Calculated properties

ZrTiN$_{2}$I$_{2}$ (space group Pmm2) by r²SCAN+D4 → mean atomic volume 22.9 A^3/atom
AuI$_{2}$Cl (space group P4$_{1}$2$_{1}$2), treated as non-magnetic by r²SCAN+rVV10 → mean atomic volume 32.3 A^3/atom